| Compound | System | Theory | Remark | Result |
|---|---|---|---|---|
| monoclinic HfO$_{2}$($\bar{1}$11) hydroxylated to 2.3 bridged and 2.3 terminal OH groups/nm² | Cl atom (bonded to Si, and to Hf of the surface; Cl-Si 2.30 Å, Cl-surface Hf 2.69 Å) of intact adsorbed SiMeCl3, θ = 0.76 nm⁻² | PBEsol ΔSCF on r2SCAN+rVV10 geometries | not checked against measurements; at best metastable, as a reacted form is lower | core-level Cl 2p3/2 binding-energy shift (relative to Cl bonded to Si in gaseous SiMeCl3) -2.23 eV |
| bare (111)-oriented rhodium surface | Cl atom (in Cl3Si; bonded to Si) of the adsorbed product of the step SiCl4 → SiCl3* + Cl*, θ = 1.01 nm⁻² | RPBE ΔSCF on r2SCAN+rVV10 geometries | not checked against measurements; the product may have lower forms | BE(Cl 2p3/2) + Φ(adsorbate-free surface) − BE(Cl 2p3/2, Cl bonded to Si in SiCl$_{4}$ gas) -2.55 eV |